First-principles data

Cu2ZnGeS2Se2 (space group Fmm2) by GGA-PBEsol => lowest optical phonon at the zone centre (negative if imaginary) 66.02 cm⁻¹
W2RuAl3 (space group P6_3/mmc) by MACE-MPA-0 (machine-learned potential) => lowest optical phonon at the zone centre (negative if imaginary) 70.90 cm⁻¹